Simulation summary

compound & symmetry & system & functional & electronic density of states near the Fermi level (within about 0.4 eV) [states/eV per atom] \\
\hline
Lu₅Ge₃O & P6₃/mcm & neutral V_Ge defect, 36-atom cell & PBEsol & 0.452 \\
Zr6NO & P-31c & B substituting for O, 1 in 4 & r2SCAN & 0.697 \\
Sr2CaPd4In3 & C222 & K substituting for Sr, 1 in 6 & PBEsol & 0.534 \\
intermetallic Sc₄Rh₂PtGa & R3̄m & neutral V_Ga defect, 32-atom cell & vdW-DF-cx & 0.584 \\